Compound & Symmetry & Theory & Remark & Energy of mixing from SrGa2Te4 and BaGa2Te4 in the Cccm structure [meV/atom] \\
\hline
BaSrGa4Te8 & C222 & LDA & doubtful: it includes the strain energy of another functional's geometry & 1.411 \\